With r2SCAN+rVV10, we obtain for ZrTi3Ni4In2Sb2 (C2) (remark: doubtful: it includes the strain energy of another functional's geometry) an alloy formation enthalpy from the I-42d parent compounds Ti2Ni2InSb and Zr2Ni2InSb of 13.61 meV atom⁻¹.